Simulation summary

formula, symmetry, system, method, remark, emission FWHM at 0 K for hole capture in charge state -2 [eV]
monoclinic HfO2, P21/c, "Sc on Hf's site next to interstitial Cu, net spin 1 μB at charge -1 and 0 μB at charge -2", DD-r2SCAN, one charge is never the lowest (negative U); the host also self-traps holes; such values missed their lab check, 0.51